According to PBEsol on HSE06 geometries, interstitial H (charge +1; 1.5 Å into the amorphous SiO2 from the interface at the Si face (0001) of 4H-SiC; nearest its centre are H at 0.0 Å, C at 1.1 Å and H at 1.7 Å) in a stack of nitrided SiO₂ layer on the basal faces of 4H-SiC (remark: atoms' shifts narrowly missed their lab check; one small model of the interface; includes a wider rearrangement of the stack; atoms move off their sites) has an initial-state C 1s XPS shift produced by the defect at a single atomic site 1.1 Å from its center of -0.35 eV, an initial-state Si 2p core-level shift (CLS) in binding energy due to the defect for a single atom at 2.5 Å from its centre (lower in value of 2 inequivalent sites there) of 0.29 eV, a defect-induced ΔE_B(Si 2p) (initial state, one atom 2.5 Å from the defect center, higher of 2 distinct values there) of 0.58 eV, an initial-state O 1s XPS shift produced by the defect at a single atomic site 2.5 Å from its center of 0.31 eV, an initial-state C 1s XPS shift produced by the defect at a single atomic site 2.8 Å from its center of 2.42 eV and an initial-state Si 2p XPS shift produced by the defect at a single atomic site 3.0 Å from its center of 0.73 eV.